Relaxed structures from a DFT study of AlH3(N(CH3)3) adsorbed on Al-terminated θ-CuAl2(001) precovered with 3.3 (Cp) per nm²

They can include metastable forms and reference structures, such as a clean host or a free molecule. Learned potentials proposed many of the starting structures, and made any amorphous part.

A slab (Al81C33Cu30H42N), relaxed in rev-vdW-DF2 with the first 60 atoms held:
187
Lattice="13.5152 0 0 0 13.5152 0 0 0 30" pbc="T T F"
Al 2.275 0.068 6
Al 5.474 0.428 6
Al 13.447 2.275 6
Al 3.131 2.635 6
Al 7.681 2.771 6
Al 10.88 3.131 6
Al 5.338 4.978 6
Al 8.537 5.338 6
Al 13.087 5.474 6
Al 2.771 5.834 6
Al 10.744 7.681 6
Al 0.428 8.041 6
Al 4.978 8.177 6
Al 8.177 8.537 6
Al 2.635 10.384 6
Al 5.834 10.744 6
Al 10.384 10.88 6
Al 0.068 11.24 6
Al 8.041 13.087 6
Al 11.24 13.447 6
Cu 0 0 7.218
Cu 9.461 1.352 7.218
Cu 5.406 2.703 7.218
Cu 1.352 4.055 7.218
Cu 10.812 5.406 7.218
Cu 6.758 6.758 7.218
Cu 2.703 8.109 7.218
Cu 12.164 9.461 7.218
Cu 8.109 10.812 7.218
Cu 4.055 12.164 7.218
Al 3.987 0.924 8.435
Al 7.186 1.284 8.435
Al 11.736 1.419 8.435
Al 1.419 1.779 8.435
Al 9.393 3.627 8.435
Al 12.591 3.987 8.435
Al 3.627 4.122 8.435
Al 6.826 4.482 8.435
Al 1.284 6.33 8.435
Al 4.482 6.69 8.435
Al 9.033 6.826 8.435
Al 12.232 7.186 8.435
Al 6.69 9.033 8.435
Al 9.889 9.393 8.435
Al 0.924 9.529 8.435
Al 4.122 9.889 8.435
Al 12.096 11.736 8.435
Al 1.779 12.096 8.435
Al 6.33 12.232 8.435
Al 9.529 12.591 8.435
Cu 0 0 9.653
Cu 9.461 1.352 9.653
Cu 5.406 2.703 9.653
Cu 1.352 4.055 9.653
Cu 10.812 5.406 9.653
Cu 6.758 6.758 9.653
Cu 2.703 8.109 9.653
Cu 12.164 9.461 9.653
Cu 8.109 10.812 9.653
Cu 4.055 12.164 9.653
Al 5.546 0.426 10.845
Al 13.406 2.301 10.845
Al 7.721 2.847 10.766
Al 5.33 4.98 10.842
Al 13.098 5.486 10.773
Al 2.769 5.832 10.85
Al 2.603 10.384 10.814
Al 5.833 10.75 10.768
Al 10.377 10.866 10.781
Al 11.219 13.41 10.81
Al 2.293 0.141 10.876
Al 10.886 3.119 10.894
Al 10.795 7.65 10.928
Al 0.405 8.037 10.852
Al 4.934 8.194 10.864
Al 8.228 8.541 10.862
Al 0.014 11.254 10.861
Al 8.068 13.097 10.932
Al 3.173 2.705 10.962
Al 8.624 5.471 10.96
Cu 9.473 1.377 12.078
Cu 5.457 2.732 12.142
Cu 1.343 4.109 12.078
Cu 10.915 5.323 12.099
Cu 2.671 8.107 12.107
Cu 8.137 10.866 12.13
Cu 4.048 12.201 12.089
Cu 13.504 13.509 12.144
Cu 6.711 6.81 12.163
Cu 12.139 9.488 12.167
Al 7.038 4.432 13.028
Al 6.473 9.135 12.978
Al 1.735 11.944 13.017
Al 1.394 1.827 13.053
Al 4.415 6.559 13.13
Al 4.248 0.885 13.21
Al 11.697 1.309 13.16
Al 1.272 6.352 13.207
Al 0.857 9.453 13.21
Al 7.329 1.564 13.288
Al 12.167 7.226 13.325
H 9.466 7.629 13.339
Al 6.173 11.836 13.31
Al 9.587 3.608 13.426
Al 3.599 4.07 13.363
Al 12.811 4.467 13.39
Al 3.883 10.051 13.357
Al 10.153 10.156 13.387
Al 9.517 12.755 13.432
Al 12.341 11.807 13.587
Al 7.654 6.736 14.46
C 9.5 7.683 14.456
H 1.898 6.6 14.848
H 4.229 7.247 14.758
Al 2.727 8.158 14.84
H 1.065 8.875 14.819
C 2.296 1.91 14.871
C 11.663 2.321 14.925
C 7.338 0.454 15.006
C 10.745 7.097 15.036
C 9.459 9.083 15.037
C 3.505 0.985 15.117
H 10.873 6.014 15.109
C 6.379 12.755 15.125
C 2.89 3.303 15.174
C 12.68 3.452 15.18
H 8.504 9.608 15.163
C 10.326 3.003 15.284
C 8.711 13.309 15.269
H 0.182 3.115 15.41
H 5.356 12.997 15.432
H 3.238 13.461 15.37
H 2.155 4.07 15.47
H 1.507 1.654 15.615
H 9.525 2.328 15.618
H 12.574 10.437 15.633
H 1.639 11.19 15.641
C 12.903 11.487 15.646
H 9.476 0.469 15.679
H 11.868 1.502 15.65
H 5.653 5.635 15.706
H 7.11 1.164 15.835
H 5.876 8.34 15.954
C 0.786 11.785 15.967
C 7.082 11.819 16.032
C 4.328 1.719 16.102
C 3.976 3.031 16.132
C 6.502 6.167 16.14
C 11.132 7.929 16.142
C 10.388 9.084 16.147
C 8.395 12.143 16.119
C 12.04 4.282 16.218
C 10.706 4.034 16.268
C 6.554 7.603 16.384
H 11.048 12.514 16.447
C 12.133 12.461 16.416
H 6.606 10.95 16.495
H 5.146 1.28 16.673
H 4.477 3.796 16.73
H 9.136 11.588 16.695
H 12.564 5.053 16.789
C 0.831 12.892 16.792
H 9.993 4.57 16.894
H 0.657 7.379 16.895
H 11.908 7.674 16.863
H 10.49 9.895 16.869
H 7.704 4.504 17.032
C 7.497 5.572 16.984
H 2.706 6.036 17.008
N 2.621 8.155 16.963
H 0.75 9.162 17.06
C 13.003 13.312 17.066
H 4.282 6.859 17.241
H 2.892 10.247 17.191
H 1.731 13.372 17.174
C 7.567 7.832 17.328
H 4.398 9.276 17.257
C 1.195 8.209 17.373
C 3.212 6.891 17.477
C 3.342 9.313 17.55
H 12.723 0.653 17.68
C 8.141 6.591 17.691
H 7.894 8.808 17.681
H 8.979 6.462 18.374
H 1.121 8.111 18.47
H 3.079 6.838 18.571
H 3.272 9.278 18.651

A slab (Al81C33Cu30H42N), relaxed in rev-vdW-DF2 with the first 60 atoms held:
187
Lattice="13.5152 0 0 0 13.5152 0 0 0 30" pbc="T T F"
Al 2.275 0.068 6
Al 5.474 0.428 6
Al 13.447 2.275 6
Al 3.131 2.635 6
Al 7.681 2.771 6
Al 10.88 3.131 6
Al 5.338 4.978 6
Al 8.537 5.338 6
Al 13.087 5.474 6
Al 2.771 5.834 6
Al 10.744 7.681 6
Al 0.428 8.041 6
Al 4.978 8.177 6
Al 8.177 8.537 6
Al 2.635 10.384 6
Al 5.834 10.744 6
Al 10.384 10.88 6
Al 0.068 11.24 6
Al 8.041 13.087 6
Al 11.24 13.447 6
Cu 0 0 7.218
Cu 9.461 1.352 7.218
Cu 5.406 2.703 7.218
Cu 1.352 4.055 7.218
Cu 10.812 5.406 7.218
Cu 6.758 6.758 7.218
Cu 2.703 8.109 7.218
Cu 12.164 9.461 7.218
Cu 8.109 10.812 7.218
Cu 4.055 12.164 7.218
Al 3.987 0.924 8.435
Al 7.186 1.284 8.435
Al 11.736 1.419 8.435
Al 1.419 1.779 8.435
Al 9.393 3.627 8.435
Al 12.591 3.987 8.435
Al 3.627 4.122 8.435
Al 6.826 4.482 8.435
Al 1.284 6.33 8.435
Al 4.482 6.69 8.435
Al 9.033 6.826 8.435
Al 12.232 7.186 8.435
Al 6.69 9.033 8.435
Al 9.889 9.393 8.435
Al 0.924 9.529 8.435
Al 4.122 9.889 8.435
Al 12.096 11.736 8.435
Al 1.779 12.096 8.435
Al 6.33 12.232 8.435
Al 9.529 12.591 8.435
Cu 0 0 9.653
Cu 9.461 1.352 9.653
Cu 5.406 2.703 9.653
Cu 1.352 4.055 9.653
Cu 10.812 5.406 9.653
Cu 6.758 6.758 9.653
Cu 2.703 8.109 9.653
Cu 12.164 9.461 9.653
Cu 8.109 10.812 9.653
Cu 4.055 12.164 9.653
Al 2.312 0.095 10.842
Al 13.45 2.279 10.84
Al 7.716 2.801 10.825
Al 5.31 4.968 10.775
Al 8.558 5.335 10.785
Al 2.773 5.804 10.843
Al 0.444 7.993 10.821
Al 2.639 10.374 10.818
Al 5.849 10.731 10.787
Al 10.404 10.871 10.77
Al 0.088 11.238 10.824
Al 11.26 13.44 10.808
Al 5.474 0.433 10.916
Al 3.153 2.66 10.875
Al 10.892 3.126 10.866
Al 13.081 5.421 10.881
Al 10.736 7.676 10.92
Al 5 8.201 10.861
Al 8.206 8.524 10.915
Al 8.014 13.078 10.866
Cu 9.487 1.363 12.148
Cu 5.397 2.724 12.121
Cu 6.76 6.778 12.09
Cu 2.723 8.066 12.095
Cu 12.228 9.459 12.131
Cu 8.165 10.774 12.112
Cu 4.088 12.158 12.13
Cu 0.012 13.473 12.118
Cu 1.38 4.028 12.189
Cu 10.83 5.348 12.165
Al 6.956 4.465 12.979
Al 4.498 6.458 12.997
Al 9.801 12.556 12.973
Al 7.206 1.256 13.08
Al 11.859 1.541 13.083
Al 1.542 1.697 13.069
Al 12.426 7.117 13.052
Al 4.205 9.861 13.135
Al 1.786 11.992 13.087
Al 1.385 6.25 13.241
Al 8.982 6.544 13.24
Al 0.95 9.446 13.223
Al 10.127 9.882 13.339
Al 6.23 11.67 13.325
Al 4.081 0.853 13.354
Al 6.88 8.938 13.402
Al 9.531 3.528 13.495
Al 3.583 3.771 13.547
Al 12.681 4.139 13.453
Al 12.394 11.686 13.452
H 4.34 7.039 14.639
Al 2.905 8.077 14.732
C 6.595 0.511 14.882
H 1.977 6.607 14.876
C 9.047 7.66 14.932
H 1.299 8.895 14.866
C 10.008 8.861 15.097
C 6.675 12.516 15.136
C 5.121 0.818 15.158
H 7.992 2.839 15.17
C 7.672 8.299 15.225
H 11.047 8.588 15.349
H 5.718 5.294 15.446
H 7.663 12.111 15.399
H 4.922 1.841 15.493
C 9.001 3.134 15.507
H 11.486 3.743 15.505
C 12.341 4.437 15.477
H 3.003 5.024 15.512
H 11.179 6.375 15.535
H 7.222 1.028 15.643
C 3.72 4.194 15.633
H 6.928 7.565 15.572
C 12.935 11.677 15.572
H 1.68 11.619 15.664
C 0.769 12.21 15.687
H 9.926 1.091 15.823
H 9.273 6.954 15.761
H 12.69 10.634 15.808
C 12.06 5.823 15.852
C 12.057 12.781 15.901
C 0.685 0.054 15.975
C 5.113 4.553 15.972
C 5.552 12.227 16.042
H 10.975 12.706 15.988
C 4.662 13.261 16.045
C 12.824 0.412 16.089
H 1.533 0.729 16.09
C 9.315 9.723 16.085
C 9.765 2.096 16.21
H 5.263 9.09 16.237
C 7.998 9.403 16.156
H 12.433 1.401 16.314
H 0.412 3.058 16.302
C 13.483 4.05 16.299
H 8.436 5.202 16.252
C 8.987 4.28 16.425
H 3.256 10.53 16.523
H 9.791 10.555 16.61
H 5.428 11.286 16.577
H 3.716 13.283 16.591
C 3.338 3.228 16.672
H 2.353 2.783 16.768
C 12.99 6.229 16.782
H 5.17 7.396 16.806
N 3.329 8.432 16.767
H 7.27 9.948 16.759
C 4.796 8.415 16.964
H 1.713 9.777 17.041
C 5.518 3.814 17.058
C 0.359 5.125 17.06
H 13.024 7.215 17.248
C 2.803 9.759 17.163
H 3.121 6.404 17.342
C 10.222 2.616 17.396
C 4.408 3.008 17.503
H 6.513 3.824 17.503
C 9.738 3.97 17.53
H 1.639 7.397 17.493
C 2.724 7.387 17.627
H 1.192 5.123 17.76
H 5.041 8.738 17.991
H 10.86 2.107 18.119
H 3.059 9.966 18.216
H 4.434 2.316 18.345
H 9.952 4.636 18.365
H 2.971 7.587 18.684

A slab (Al81C33Cu30H42N), relaxed in rev-vdW-DF2 with the first 60 atoms held:
187
Lattice="13.5152 0 0 0 13.5152 0 0 0 30" pbc="T T F"
Al 2.275 0.068 6
Al 5.474 0.428 6
Al 13.447 2.275 6
Al 3.131 2.635 6
Al 7.681 2.771 6
Al 10.88 3.131 6
Al 5.338 4.978 6
Al 8.537 5.338 6
Al 13.087 5.474 6
Al 2.771 5.834 6
Al 10.744 7.681 6
Al 0.428 8.041 6
Al 4.978 8.177 6
Al 8.177 8.537 6
Al 2.635 10.384 6
Al 5.834 10.744 6
Al 10.384 10.88 6
Al 0.068 11.24 6
Al 8.041 13.087 6
Al 11.24 13.447 6
Cu 0 0 7.218
Cu 9.461 1.352 7.218
Cu 5.406 2.703 7.218
Cu 1.352 4.055 7.218
Cu 10.812 5.406 7.218
Cu 6.758 6.758 7.218
Cu 2.703 8.109 7.218
Cu 12.164 9.461 7.218
Cu 8.109 10.812 7.218
Cu 4.055 12.164 7.218
Al 3.987 0.924 8.435
Al 7.186 1.284 8.435
Al 11.736 1.419 8.435
Al 1.419 1.779 8.435
Al 9.393 3.627 8.435
Al 12.591 3.987 8.435
Al 3.627 4.122 8.435
Al 6.826 4.482 8.435
Al 1.284 6.33 8.435
Al 4.482 6.69 8.435
Al 9.033 6.826 8.435
Al 12.232 7.186 8.435
Al 6.69 9.033 8.435
Al 9.889 9.393 8.435
Al 0.924 9.529 8.435
Al 4.122 9.889 8.435
Al 12.096 11.736 8.435
Al 1.779 12.096 8.435
Al 6.33 12.232 8.435
Al 9.529 12.591 8.435
Cu 0 0 9.653
Cu 9.461 1.352 9.653
Cu 5.406 2.703 9.653
Cu 1.352 4.055 9.653
Cu 10.812 5.406 9.653
Cu 6.758 6.758 9.653
Cu 2.703 8.109 9.653
Cu 12.164 9.461 9.653
Cu 8.109 10.812 9.653
Cu 4.055 12.164 9.653
Al 5.545 0.426 10.846
Al 13.405 2.301 10.844
Al 7.72 2.846 10.766
Al 5.329 4.98 10.842
Al 13.097 5.486 10.773
Al 2.768 5.832 10.85
Al 2.602 10.384 10.813
Al 5.833 10.748 10.767
Al 10.376 10.866 10.781
Al 11.219 13.41 10.81
Al 2.292 0.142 10.876
Al 10.885 3.119 10.895
Al 10.794 7.65 10.928
Al 0.404 8.037 10.853
Al 4.933 8.193 10.864
Al 8.227 8.541 10.862
Al 0.013 11.254 10.861
Al 8.068 13.097 10.933
Al 3.172 2.705 10.962
Al 8.623 5.47 10.959
Cu 9.472 1.375 12.078
Cu 5.455 2.731 12.142
Cu 1.342 4.109 12.078
Cu 10.914 5.322 12.099
Cu 2.67 8.108 12.108
Cu 8.136 10.865 12.13
Cu 4.046 12.201 12.087
Cu 13.502 13.509 12.143
Cu 6.71 6.809 12.163
Cu 12.138 9.488 12.167
Al 7.038 4.43 13.027
Al 6.472 9.134 12.978
Al 1.734 11.944 13.014
Al 1.39 1.828 13.053
Al 4.414 6.559 13.13
Al 4.243 0.885 13.21
Al 11.696 1.307 13.161
Al 1.273 6.352 13.209
Al 0.857 9.454 13.211
Al 7.328 1.562 13.288
Al 12.168 7.226 13.323
H 9.464 7.625 13.339
Al 6.172 11.836 13.307
Al 9.587 3.606 13.427
Al 3.597 4.07 13.364
Al 12.81 4.467 13.39
Al 3.883 10.052 13.356
Al 10.151 10.153 13.386
Al 9.515 12.753 13.434
Al 12.34 11.806 13.586
Al 7.654 6.73 14.46
C 9.499 7.68 14.456
H 4.229 7.248 14.759
Al 2.727 8.159 14.841
H 1.064 8.877 14.82
C 2.291 1.911 14.872
C 11.664 2.319 14.926
H 1.896 6.602 14.851
C 7.334 0.453 15.006
C 10.744 7.094 15.037
C 9.457 9.079 15.037
C 3.499 0.984 15.117
H 10.873 6.012 15.107
C 6.372 12.756 15.122
C 2.888 3.304 15.174
C 12.679 3.453 15.181
H 8.502 9.605 15.162
C 10.326 2.999 15.285
C 8.705 13.305 15.271
H 0.181 3.118 15.412
H 5.349 13 15.426
H 3.229 13.461 15.371
H 2.154 4.071 15.471
H 1.502 1.656 15.615
H 9.526 2.322 15.617
H 12.591 10.429 15.626
H 1.644 11.222 15.643
C 12.904 11.484 15.645
H 9.471 0.462 15.684
H 11.87 1.501 15.651
H 5.652 5.63 15.706
H 7.106 1.163 15.835
H 5.877 8.334 15.952
C 0.781 11.802 15.971
C 7.071 11.817 16.03
C 4.322 1.717 16.103
C 3.973 3.029 16.133
C 6.502 6.162 16.14
C 11.132 7.927 16.14
C 10.387 9.082 16.146
C 8.384 12.139 16.12
C 12.036 4.281 16.219
C 10.703 4.03 16.269
C 6.554 7.598 16.383
C 12.116 12.442 16.417
H 11.03 12.477 16.445
H 6.591 10.951 16.493
H 5.139 1.276 16.674
H 4.474 3.794 16.731
H 9.122 11.581 16.698
H 12.559 5.054 16.79
C 0.806 12.906 16.8
H 9.989 4.565 16.895
H 0.657 7.397 16.904
H 11.909 7.673 16.861
H 10.49 9.894 16.866
H 7.701 4.498 17.034
C 7.495 5.566 16.985
H 2.7 6.046 17.018
N 2.624 8.165 16.963
H 0.758 9.179 17.061
C 12.971 13.304 17.073
H 4.281 6.863 17.241
H 4.407 9.28 17.25
H 2.905 10.257 17.18
H 1.698 13.399 17.186
C 7.566 7.826 17.327
C 1.2 8.226 17.378
C 3.212 6.901 17.481
C 3.351 9.323 17.544
H 12.676 0.637 17.691
C 8.139 6.585 17.692
H 7.893 8.802 17.68
H 8.976 6.456 18.376
H 1.128 8.134 18.475
H 3.084 6.854 18.576
H 3.283 9.294 18.645

A slab (Al81C33Cu30H42N), relaxed in rev-vdW-DF2 with the first 60 atoms held:
187
Lattice="13.5152 0 0 0 13.5152 0 0 0 30" pbc="T T F"
Al 2.275 0.068 6
Al 5.474 0.428 6
Al 13.447 2.275 6
Al 3.131 2.635 6
Al 7.681 2.771 6
Al 10.88 3.131 6
Al 5.338 4.978 6
Al 8.537 5.338 6
Al 13.087 5.474 6
Al 2.771 5.834 6
Al 10.744 7.681 6
Al 0.428 8.041 6
Al 4.978 8.177 6
Al 8.177 8.537 6
Al 2.635 10.384 6
Al 5.834 10.744 6
Al 10.384 10.88 6
Al 0.068 11.24 6
Al 8.041 13.087 6
Al 11.24 13.447 6
Cu 0 0 7.218
Cu 9.461 1.352 7.218
Cu 5.406 2.703 7.218
Cu 1.352 4.055 7.218
Cu 10.812 5.406 7.218
Cu 6.758 6.758 7.218
Cu 2.703 8.109 7.218
Cu 12.164 9.461 7.218
Cu 8.109 10.812 7.218
Cu 4.055 12.164 7.218
Al 3.987 0.924 8.435
Al 7.186 1.284 8.435
Al 11.736 1.419 8.435
Al 1.419 1.779 8.435
Al 9.393 3.627 8.435
Al 12.591 3.987 8.435
Al 3.627 4.122 8.435
Al 6.826 4.482 8.435
Al 1.284 6.33 8.435
Al 4.482 6.69 8.435
Al 9.033 6.826 8.435
Al 12.232 7.186 8.435
Al 6.69 9.033 8.435
Al 9.889 9.393 8.435
Al 0.924 9.529 8.435
Al 4.122 9.889 8.435
Al 12.096 11.736 8.435
Al 1.779 12.096 8.435
Al 6.33 12.232 8.435
Al 9.529 12.591 8.435
Cu 0 0 9.653
Cu 9.461 1.352 9.653
Cu 5.406 2.703 9.653
Cu 1.352 4.055 9.653
Cu 10.812 5.406 9.653
Cu 6.758 6.758 9.653
Cu 2.703 8.109 9.653
Cu 12.164 9.461 9.653
Cu 8.109 10.812 9.653
Cu 4.055 12.164 9.653
Al 5.32 4.978 10.743
Al 5.424 0.447 10.829
Al 13.487 2.25 10.791
Al 3.138 2.625 10.85
Al 10.933 3.086 10.799
Al 8.527 5.238 10.845
Al 2.775 5.828 10.8
Al 0.435 7.975 10.777
Al 5.002 8.249 10.835
Al 2.66 10.371 10.827
Al 0.085 11.247 10.755
Al 7.987 13.106 10.822
Al 2.289 0.101 10.872
Al 13.092 5.41 10.852
Al 10.716 7.685 10.868
Al 8.163 8.579 10.935
Al 5.861 10.815 10.929
Al 10.395 10.941 10.851
Al 11.248 13.459 10.931
Al 7.667 2.717 10.965
Cu 6.767 6.769 12.039
Cu 13.501 0.021 12.146
Cu 9.452 1.321 12.099
Cu 10.871 5.346 12.144
Cu 2.732 8.076 12.108
Cu 12.171 9.443 12.089
Cu 5.424 2.649 12.156
Cu 1.309 4.007 12.177
Cu 8.079 10.83 12.187
Cu 4.089 12.181 12.15
Al 3.67 4.288 12.948
Al 9.065 6.787 12.981
Al 12.452 7.116 12.987
Al 1.784 11.874 12.965
Al 4.247 9.877 13.124
Al 9.677 3.507 13.248
Al 6.563 4.605 13.182
Al 1.436 6.249 13.214
Al 4.605 6.711 13.15
Al 0.873 9.363 13.214
Al 9.982 9.638 13.215
Al 12.607 11.552 13.326
Al 9.351 12.65 13.251
H 2.949 1.86 13.407
Al 6.825 8.917 13.408
Al 4.609 0.623 13.505
Al 7.256 1.343 13.503
Al 11.576 1.326 13.488
Al 0.618 2.017 13.452
Al 12.585 4.251 13.648
Al 6.385 12.117 13.562
C 3.019 1.649 14.507
Al 2.859 8.136 14.748
H 2.012 6.585 14.844
H 4.358 7.179 14.819
C 9.026 7.628 14.808
H 1.215 8.854 14.841
H 1.325 0.202 15.046
C 8.601 3.531 14.968
C 7.492 4.59 15.031
C 10.436 12.605 14.986
H 4.414 3.302 15.111
C 9.963 8.822 15.082
C 11.694 11.71 15.136
C 1.781 1.188 15.174
H 7.826 5.612 15.225
C 7.645 8.201 15.213
C 11.007 0.492 15.302
C 7.832 2.243 15.303
C 3.51 2.734 15.314
H 11.013 8.529 15.256
H 6 10.51 15.425
H 11.485 10.672 15.421
H 3.706 11.932 15.369
H 9.314 6.815 15.515
H 6.902 7.434 15.49
C 5.942 11.593 15.583
H 10.273 1.21 15.694
H 0.488 4.468 15.69
C 12.95 4.791 15.694
H 13.226 7.048 15.707
H 8.417 1.432 15.76
H 9.346 3.753 15.761
C 4.645 12.215 15.848
H 9.717 12.317 15.784
C 6.504 4.042 15.972
C 12.642 6.185 16.026
C 6.687 2.702 16.109
C 12.55 12.443 16.098
C 12.146 0.217 16.2
C 9.299 9.525 16.201
C 7.997 9.155 16.286
C 1.691 1.906 16.394
H 5.688 4.626 16.406
C 2.731 2.847 16.466
H 11.93 2.92 16.468
C 11.977 4.006 16.454
C 6.863 12.223 16.519
H 7.912 11.959 16.626
H 13.42 12.005 16.594
H 6.037 2.036 16.67
H 12.617 0.973 16.826
C 11.532 6.214 16.846
N 2.986 8.383 16.839
H 4.665 9.678 16.822
H 9.785 10.267 16.836
H 2.378 10.414 16.805
C 4.811 13.183 16.823
H 5.059 7.929 16.865
H 7.289 9.556 17.012
C 11.119 4.865 17.108
H 3.233 6.298 17.12
H 1.052 9.235 17.053
H 4.033 0.333 17.197
H 0.951 1.73 17.172
H 1.54 6.866 17.222
H 11.039 7.108 17.23
C 4.38 8.705 17.241
C 6.183 13.176 17.244
H 2.908 3.537 17.291
C 2.093 9.477 17.303
C 2.58 7.105 17.481
H 10.263 4.576 17.717
H 6.618 0.312 18.001
H 4.448 8.751 18.341
H 2.192 9.6 18.394
H 2.677 7.194 18.576

A slab (Al81C33Cu30H42N), relaxed in rev-vdW-DF2 with the first 60 atoms held:
187
Lattice="13.5152 0 0 0 13.5152 0 0 0 30" pbc="T T F"
Al 2.275 0.068 6
Al 5.474 0.428 6
Al 13.447 2.275 6
Al 3.131 2.635 6
Al 7.681 2.771 6
Al 10.88 3.131 6
Al 5.338 4.978 6
Al 8.537 5.338 6
Al 13.087 5.474 6
Al 2.771 5.834 6
Al 10.744 7.681 6
Al 0.428 8.041 6
Al 4.978 8.177 6
Al 8.177 8.537 6
Al 2.635 10.384 6
Al 5.834 10.744 6
Al 10.384 10.88 6
Al 0.068 11.24 6
Al 8.041 13.087 6
Al 11.24 13.447 6
Cu 0 0 7.218
Cu 9.461 1.352 7.218
Cu 5.406 2.703 7.218
Cu 1.352 4.055 7.218
Cu 10.812 5.406 7.218
Cu 6.758 6.758 7.218
Cu 2.703 8.109 7.218
Cu 12.164 9.461 7.218
Cu 8.109 10.812 7.218
Cu 4.055 12.164 7.218
Al 3.987 0.924 8.435
Al 7.186 1.284 8.435
Al 11.736 1.419 8.435
Al 1.419 1.779 8.435
Al 9.393 3.627 8.435
Al 12.591 3.987 8.435
Al 3.627 4.122 8.435
Al 6.826 4.482 8.435
Al 1.284 6.33 8.435
Al 4.482 6.69 8.435
Al 9.033 6.826 8.435
Al 12.232 7.186 8.435
Al 6.69 9.033 8.435
Al 9.889 9.393 8.435
Al 0.924 9.529 8.435
Al 4.122 9.889 8.435
Al 12.096 11.736 8.435
Al 1.779 12.096 8.435
Al 6.33 12.232 8.435
Al 9.529 12.591 8.435
Cu 0 0 9.653
Cu 9.461 1.352 9.653
Cu 5.406 2.703 9.653
Cu 1.352 4.055 9.653
Cu 10.812 5.406 9.653
Cu 6.758 6.758 9.653
Cu 2.703 8.109 9.653
Cu 12.164 9.461 9.653
Cu 8.109 10.812 9.653
Cu 4.055 12.164 9.653
Al 2.301 0.072 10.797
Al 13.45 2.251 10.822
Al 7.664 2.78 10.777
Al 10.908 3.104 10.825
Al 5.331 4.973 10.766
Al 8.541 5.309 10.85
Al 13.11 5.458 10.837
Al 2.787 5.816 10.842
Al 10.69 7.668 10.761
Al 0.439 8.007 10.769
Al 5.827 10.734 10.812
Al 0.148 11.198 10.843
Al 5.453 0.424 10.943
Al 3.133 2.617 10.85
Al 4.997 8.209 10.88
Al 8.123 8.552 10.868
Al 2.682 10.334 10.95
Al 10.406 10.923 10.894
Al 7.975 13.111 10.863
Al 11.246 13.484 10.958
Cu 9.438 1.416 12.098
Cu 1.367 4.033 12.108
Cu 10.84 5.34 12.102
Cu 12.182 9.411 12.089
Cu 8.112 10.794 12.148
Cu 4.067 12.135 12.079
Cu 0.001 13.483 12.145
Cu 5.333 2.667 12.156
Cu 6.836 6.793 12.161
Cu 2.744 8.053 12.176
Al 6.822 4.47 13.02
Al 4.553 6.515 13.016
Al 12.306 7.064 13.027
Al 9.861 9.12 12.975
Al 1.524 1.706 13.061
Al 12.591 3.778 13.053
Al 9.442 12.639 13.096
Al 12.278 11.623 13.182
Al 1.859 12.168 13.172
Al 7.318 1.742 13.318
Al 9.484 3.65 13.297
Al 3.543 3.998 13.337
Al 1.397 6.161 13.335
Al 9.113 6.601 13.31
Al 0.758 8.914 13.349
Al 6.238 11.967 13.28
Al 4.05 0.821 13.398
Al 11.684 1.326 13.4
Al 4.128 9.874 13.383
Al 6.827 9.031 13.482
C 1.895 11.093 14.914
C 10.337 12.7 14.915
C 6.183 13.123 14.968
C 7.143 0.81 15.137
C 0.899 9.932 15.114
C 11.538 11.747 15.107
C 10.979 0.562 15.2
C 3.241 10.416 15.234
C 4.81 0.25 15.257
H 8.164 0.535 15.435
H 7.815 7.683 15.355
H 13.386 10.208 15.367
H 11.269 10.709 15.365
H 10.266 1.329 15.542
C 9.46 4.103 15.485
C 3.174 4.16 15.487
C 8.953 5.475 15.507
H 7.884 5.703 15.543
C 7.39 8.676 15.513
C 2.57 5.478 15.572
H 3.11 6.424 15.593
H 4.038 11.079 15.6
H 4.037 13.072 15.625
H 8.807 3.246 15.679
H 4.231 3.988 15.721
H 1.695 11.87 15.691
H 9.572 12.47 15.691
C 2.129 3.224 15.818
H 9.248 9.957 15.754
H 6.411 12.387 15.769
H 2.259 2.148 15.919
C 1.206 5.311 15.859
C 0.938 3.918 15.999
C 10.805 4.165 15.965
H 0.503 6.122 16.027
C 10.004 6.301 15.963
C 8.214 9.757 16.035
C 12.087 0.257 16.125
C 5.117 1.385 16.145
C 6.432 1.713 16.073
H 11.441 3.297 16.116
H 9.947 7.379 16.113
H 5.32 8.049 16.111
C 1.565 9.024 16.061
C 2.895 9.298 16.125
C 12.409 12.454 16.072
H 13.488 3.474 16.222
C 11.143 5.498 16.207
C 6.118 8.781 16.211
H 5.994 5.441 16.448
H 6.886 2.569 16.577
H 12.106 5.865 16.55
H 1.062 8.216 16.595
H 13.234 11.991 16.614
H 12.621 1.004 16.718
H 3.6 8.751 16.745
H 4.382 1.915 16.751
C 7.451 10.497 16.917
C 6.148 9.898 17.02
H 7.776 11.396 17.443
H 5.33 10.275 17.634
H 8.317 4.723 17.948
Al 5.319 5.413 17.923
H 7.908 7.098 17.852
H 4.357 6.654 18.273
H 4.89 3.95 18.442
C 7.541 7.076 18.885
C 7.929 4.682 18.974
H 6.791 7.866 19.003
H 7.455 3.707 19.148
N 6.922 5.755 19.163
H 8.384 7.252 19.575
H 8.767 4.816 19.68
C 6.421 5.727 20.558
H 5.67 6.516 20.686
H 5.957 4.753 20.755
H 7.252 5.892 21.265
